MnP-type MoAs in Pnma
functional: DFT (r2SCAN)
position of the reflectivity dip: 540 nm
dip reflectance: 44 %